DFT-HSE06 predicts that a neutral As antisite on the P site (site 2 of 4) in ordered GaP0.5As0.5 (space group P1) (relative to the pure elements, supercell of 32 atoms) (remark: doubtful: it includes the strain energy of another functional's geometry) has a ΔE_f of 0.13 eV. DFT-HSE06 gives a neutral S antisite on the Ni site in gersdorffite-P213 (nickel arsenic sulfide) (relative to the pure elements, supercell of 24 atoms) (remark: doubtful: it includes the strain energy of another functional's geometry) a ΔE_f of 2.43 eV. r2SCAN+rVV10 gives a neutral Bi vacancy in Mg2AlBiO6 (space group R3) (relative to the pure elements, supercell of 40 atoms) a ΔE_f of 9.59 eV. DFT-HSE06 gives a neutral Ag vacancy (site 2 of 3) in CaAg6Al6 (space group C2/m) (relative to the pure elements, supercell of 26 atoms) (remark: doubtful: it includes the strain energy of another functional's geometry) a ΔE_f of 0.92 eV. DFT (LDA) predicts that a neutral As interstitial in In4Al3AsSb6 (space group Cm) (42-atom cell, from the pure elements) (remark: doubtful: it includes the strain energy of another functional's geometry) has a ΔE_f of 1.71 eV. DFT-PBEsol predicts that a neutral Cr vacancy in CrIr3 (space group P63/mmc) (Ir-rich environment, 24 atoms per supercell) has a ΔE_f of 1.68 eV. DFT-r2SCAN gives a neutral Sr vacancy in Sr2AlNbO6 (space group I4/m) (40-atom cell, from the pure elements) (remark: doubtful: it includes the strain energy of another functional's geometry) a ΔE_f of 9.34 eV. DFT (LDA) gives neutral F at an interstitial site in ordered Ga0.2Al0.8N (space group Cm) (relative to the pure elements, supercell of 50 atoms) (remark: doubtful: it includes the strain energy of another functional's geometry) a ΔE_f of 0.59 eV. DFT-HSE06 predicts that a neutral Sn vacancy in AgCuHgSnTe4 (space group I-4) (relative to the pure elements, supercell of 32 atoms) (remark: doubtful: it includes the strain energy of another functional's geometry) has a ΔE_f of 3.50 eV. TPSS gives a neutral H vacancy in γ-vanadium dihydride (V-rich environment, 24 atoms per supercell) (remark: doubtful: it includes the strain energy of another functional's geometry) a ΔE_f of 0.07 eV. DFT-r2SCAN gives a neutral Pt antisite on the Al site in HfPtAl (space group P31m) (relative to the pure elements, supercell of 27 atoms) a ΔE_f of -0.22 eV. DFT-PBEsol predicts that a neutral Au-on-In antisite (13-fold site) in Ni6AuAg3In2 (space group P3m1) (36-atom cell, from the pure elements) has a ΔE_f of 0.44 eV. DFT-r2SCAN predicts that a neutral W antisite on the Hf site in HfW2C2 (space group R-3m) (relative to the pure elements, supercell of 35 atoms) has a ΔE_f of 2.78 eV. WC predicts that a neutral Cu interstitial in LaSc3O6 (space group R3) (40-atom cell, from the pure elements) (remark: doubtful: it includes the strain energy of another functional's geometry) has a ΔE_f of 4.26 eV. DFT-HSE06 predicts that a neutral Ir antisite on the Zn site in YIrZn4 (space group F-43m) (relative to the pure elements, supercell of 24 atoms) (remark: doubtful: it includes the strain energy of another functional's geometry) has a ΔE_f of 0.88 eV. r2SCAN+rVV10 gives a neutral Pt vacancy in Rb2PtH4 (space group P42/mnm) (56-atom cell, from the pure elements) a ΔE_f of 2.92 eV.